DFT results

When Fe5Ir in P4/mmm is calculated with DFT (r2SCAN), the E$_{form}$ is -0.10 eV atom⁻¹.